Computed values

r2SCAN+U shifted to the HSE06 gap run on trigonal PaGeMoO6 (P-31c) finished: onset of direct absorption at 1 per μm = 3.44 eV, calculated onset above band gap = 0.36 eV, onset of direct absorption at 10 per μm = 4.03 eV, direct absorption at 589 nm = 0.00 per μm, efficiency of an ideal solar cell 0.5 μm thick by direct absorption = 2.0 %
r2SCAN+rVV10 shifted to the HSE06 gap run on RbCuScCl6 (C2) finished: onset of direct absorption at 1 per μm = 3.17 eV, calculated onset above band gap = 0.29 eV, onset of direct absorption at 10 per μm = 3.85 eV, direct absorption at 589 nm = 0.00 per μm, efficiency of an ideal solar cell 0.5 μm thick by direct absorption = 1.1 %
r2SCAN shifted to the HSE06 gap run on orthorhombic Rb2Li14Pd3O14 (Immm) finished: onset of direct absorption at 1 per μm = 2.95 eV, calculated onset above band gap = 0.12 eV, onset of direct absorption at 10 per μm = 3.72 eV, direct absorption at 589 nm = 0.00 per μm, efficiency of an ideal solar cell 0.5 μm thick by direct absorption = 4.7 %
r2SCAN shifted to the HSE06 gap run on orthorhombic KLiTiO3 (Cmcm) finished: onset of direct absorption at 1 per μm = 5.29 eV, calculated onset above band gap = 0.12 eV, onset of direct absorption at 10 per μm = 5.39 eV, direct absorption at 589 nm = 0.00 per μm, efficiency of an ideal solar cell 0.5 μm thick by direct absorption = 0.0 %
r2SCAN+U shifted to the HSE06 gap run on orthorhombic K2MoO2(PO4) (Fmm2) finished: onset of direct absorption at 1 per μm = 3.08 eV, calculated onset above band gap = 0.08 eV, onset of direct absorption at 10 per μm = 3.14 eV, direct absorption at 589 nm = 0.00 per μm, efficiency of an ideal solar cell 0.5 μm thick by direct absorption = 1.7 %
r2SCAN+rVV10 shifted to the HSE06 gap run on rhombohedral Tl2SrHgBr6 (R3) finished: onset of direct absorption at 1 per μm = 3.38 eV, calculated onset above band gap = 0.15 eV, onset of direct absorption at 10 per μm = 3.47 eV, direct absorption at 589 nm = 0.00 per μm, efficiency of an ideal solar cell 0.5 μm thick by direct absorption = 1.7 %
r2SCAN shifted to the HSE06 gap + spin-orbit coupling run on matlockite-type BaIF finished: onset of direct absorption at 1 per μm = 5.40 eV, calculated onset above band gap = 0.75 eV, onset of direct absorption at 10 per μm = 5.98 eV, direct absorption at 589 nm = 0.00 per μm, efficiency of an ideal solar cell 0.5 μm thick by direct absorption = 0.0 %
r2SCAN shifted to the HSE06 gap run on tetragonal PbHgF4 (I4/mcm) finished: onset of direct absorption at 1 per μm = 4.12 eV, calculated onset above band gap = 0.73 eV, onset of direct absorption at 10 per μm = 4.62 eV, direct absorption at 589 nm = 0.00 per μm, efficiency of an ideal solar cell 0.5 μm thick by direct absorption = 0.0 %
r2SCAN shifted to the HSE06 gap run on calciborite (CaB2O4) (Pccn) finished: onset of direct absorption at 1 per μm = 8.20 eV, calculated onset above band gap = 0.29 eV, onset of direct absorption at 10 per μm = 8.94 eV, direct absorption at 589 nm = 0.00 per μm, efficiency of an ideal solar cell 0.5 μm thick by direct absorption = 0.0 %
r2SCAN+rVV10 shifted to the HSE06 gap run on Rb3Tl3PbCl8 (R-3m) finished: onset of direct absorption at 1 per μm = 4.75 eV, calculated onset above band gap = 0.27 eV, onset of direct absorption at 10 per μm = 5.28 eV, direct absorption at 589 nm = 0.00 per μm, efficiency of an ideal solar cell 0.5 μm thick by direct absorption = 0.0 %
r2SCAN+rVV10 shifted to the HSE06 gap run on monoclinic Rb3Ce2YS6 (C2/m) finished: onset of direct absorption at 1 per μm = 3.02 eV, calculated onset above band gap = 0.08 eV, onset of direct absorption at 10 per μm = 5.42 eV, direct absorption at 589 nm = 0.00 per μm, efficiency of an ideal solar cell 0.5 μm thick by direct absorption = 3.7 %
r2SCAN shifted to the HSE06 gap run on monoclinic RbNaLi6Si2O8 (C2/m) finished: onset of direct absorption at 1 per μm = 7.29 eV, calculated onset above band gap = 0.66 eV, onset of direct absorption at 10 per μm = 7.86 eV, direct absorption at 589 nm = 0.00 per μm, efficiency of an ideal solar cell 0.5 μm thick by direct absorption = 0.0 %
r2SCAN shifted to the HSE06 gap run on monoclinic NaLu(SO4)2 (P2_1/m) finished: onset of direct absorption at 1 per μm = 8.03 eV, calculated onset above band gap = 0.21 eV, onset of direct absorption at 10 per μm = 8.16 eV, direct absorption at 589 nm = 0.00 per μm, efficiency of an ideal solar cell 0.5 μm thick by direct absorption = 0.0 %
r2SCAN+rVV10 shifted to the HSE06 gap run on Na6AtBr5 (C2/m) finished: onset of direct absorption at 1 per μm = 4.64 eV, calculated onset above band gap = 0.10 eV, onset of direct absorption at 10 per μm = 5.78 eV, direct absorption at 589 nm = 0.00 per μm, efficiency of an ideal solar cell 0.5 μm thick by direct absorption = 0.0 %
r2SCAN shifted to the HSE06 gap run on ScGaO3 (C2/c) finished: onset of direct absorption at 1 per μm = 5.48 eV, calculated onset above band gap = 0.18 eV, onset of direct absorption at 10 per μm = 6.12 eV, direct absorption at 589 nm = 0.00 per μm, efficiency of an ideal solar cell 0.5 μm thick by direct absorption = 0.0 %
r2SCAN shifted to the HSE06 gap run on ErMoO4Cl (C2/m) (remark: 4f levels left out) finished: onset of direct absorption at 1 per μm = 4.38 eV, calculated onset above band gap = 0.63 eV, onset of direct absorption at 10 per μm = 5.03 eV, direct absorption at 589 nm = 0.00 per μm, efficiency of an ideal solar cell 0.5 μm thick by direct absorption = 0.0 %
r2SCAN shifted to the HSE06 gap run on monoclinic PbSeO4 (P2_1/c) finished: onset of direct absorption at 1 per μm = 5.09 eV, calculated onset above band gap = 0.08 eV, onset of direct absorption at 10 per μm = 5.32 eV, direct absorption at 589 nm = 0.00 per μm, efficiency of an ideal solar cell 0.5 μm thick by direct absorption = 0.0 %
r2SCAN+rVV10 shifted to the HSE06 gap run on monoclinic Rb5InBr6 (C2/m) finished: onset of direct absorption at 1 per μm = 4.41 eV, calculated onset above band gap = 0.02 eV, onset of direct absorption at 10 per μm = 4.58 eV, direct absorption at 589 nm = 0.00 per μm, efficiency of an ideal solar cell 0.5 μm thick by direct absorption = 0.0 %
r2SCAN+U shifted to the HSE06 gap run on Pb2MnWO6 (Pnma) finished: onset of direct absorption at 1 per μm = 3.21 eV, calculated onset above band gap = 0.14 eV, onset of direct absorption at 10 per μm = 3.83 eV, direct absorption at 589 nm = 0.00 per μm, efficiency of an ideal solar cell 0.5 μm thick by direct absorption = 2.6 %
r2SCAN+rVV10 shifted to the HSE06 gap run on monoclinic RbK2Tl3I6 (C2/m) finished: onset of direct absorption at 1 per μm = 4.01 eV, calculated onset above band gap = 0.24 eV, onset of direct absorption at 10 per μm = 4.50 eV, direct absorption at 589 nm = 0.00 per μm, efficiency of an ideal solar cell 0.5 μm thick by direct absorption = 0.1 %
r2SCAN+U shifted to the HSE06 gap run on trigonal Cr2UO6 (P-31m) finished: onset of direct absorption at 1 per μm = 2.87 eV, calculated onset above band gap = 0.05 eV, onset of direct absorption at 10 per μm = 3.34 eV, direct absorption at 589 nm = 0.00 per μm, efficiency of an ideal solar cell 0.5 μm thick by direct absorption = 5.8 %
r2SCAN shifted to the HSE06 gap run on orthorhombic BaGd2ZnO5 (Pnma) finished: onset of direct absorption at 1 per μm = 5.09 eV, calculated onset above band gap = 0.52 eV, onset of direct absorption at 10 per μm = 5.74 eV, direct absorption at 589 nm = 0.00 per μm, efficiency of an ideal solar cell 0.5 μm thick by direct absorption = 0.0 %
r2SCAN+rVV10 shifted to the HSE06 gap run on C12H15NOS (P-1) finished: onset of direct absorption at 1 per μm = 3.32 eV, calculated onset above band gap = 0.05 eV, onset of direct absorption at 10 per μm = 3.35 eV, direct absorption at 589 nm = 0.00 per μm, efficiency of an ideal solar cell 0.5 μm thick by direct absorption = 2.1 %
r2SCAN+U shifted to the HSE06 gap run on rhombohedral Cs2LiFe3F12 (R-3m) finished: onset of direct absorption at 1 per μm = 4.75 eV, calculated onset above band gap = 0.50 eV, onset of direct absorption at 10 per μm = 5.74 eV, direct absorption at 589 nm = 0.00 per μm, efficiency of an ideal solar cell 0.5 μm thick by direct absorption = 0.0 %
r2SCAN shifted to the HSE06 gap run on trigonal BaMgCr2O8 (P-3m1) finished: onset of direct absorption at 1 per μm = 4.15 eV, calculated onset above band gap = 0.16 eV, onset of direct absorption at 10 per μm = 4.26 eV, direct absorption at 589 nm = 0.00 per μm, efficiency of an ideal solar cell 0.5 μm thick by direct absorption = 0.0 %
r2SCAN+U shifted to the HSE06 gap run on monoclinic ZnFeSi2O6 (C2/c) finished: onset of direct absorption at 1 per μm = 5.32 eV, calculated onset above band gap = 2.14 eV, onset of direct absorption at 10 per μm = 6.37 eV, direct absorption at 589 nm = 0.00 per μm, efficiency of an ideal solar cell 0.5 μm thick by direct absorption = 0.0 %
r2SCAN+rVV10 shifted to the HSE06 gap run on RbCaIBr2 (P4mm) finished: onset of direct absorption at 1 per μm = 5.35 eV, calculated onset above band gap = 0.26 eV, onset of direct absorption at 10 per μm = 5.73 eV, direct absorption at 589 nm = 0.00 per μm, efficiency of an ideal solar cell 0.5 μm thick by direct absorption = 0.0 %
r2SCAN shifted to the HSE06 gap run on YbBPO5 (P3221) finished: onset of direct absorption at 1 per μm = 4.84 eV, calculated onset above band gap = 1.47 eV, onset of direct absorption at 10 per μm = 5.23 eV, direct absorption at 589 nm = 0.00 per μm, efficiency of an ideal solar cell 0.5 μm thick by direct absorption = 0.2 %
r2SCAN shifted to the HSE06 gap run on tetragonal Ba4Tc3O10 (I4/mmm) finished: onset of direct absorption at 1 per μm = 3.13 eV, calculated onset above band gap = 0.40 eV, onset of direct absorption at 10 per μm = 3.23 eV, direct absorption at 589 nm = 0.00 per μm, efficiency of an ideal solar cell 0.5 μm thick by direct absorption = 3.0 %
r2SCAN+rVV10 shifted to the HSE06 gap run on triclinic C7H9NO4S (P-1) finished: onset of direct absorption at 1 per μm = 4.76 eV, calculated onset above band gap = 0.08 eV, onset of direct absorption at 10 per μm = 4.88 eV, direct absorption at 589 nm = 0.00 per μm, efficiency of an ideal solar cell 0.5 μm thick by direct absorption = 0.0 %
r2SCAN+U shifted to the HSE06 gap run on orthorhombic Y2CrO5 (Pnma) finished: onset of direct absorption at 1 per μm = 3.43 eV, calculated onset above band gap = 0.49 eV, onset of direct absorption at 10 per μm = 4.45 eV, direct absorption at 589 nm = 0.00 per μm, efficiency of an ideal solar cell 0.5 μm thick by direct absorption = 1.2 %
r2SCAN shifted to the HSE06 gap run on trigonal Rb2Np(PO4)2 (P-3) finished: onset of direct absorption at 1 per μm = 4.18 eV, calculated onset above band gap = 0.14 eV, onset of direct absorption at 10 per μm = 5.62 eV, direct absorption at 589 nm = 0.00 per μm, efficiency of an ideal solar cell 0.5 μm thick by direct absorption = 0.0 %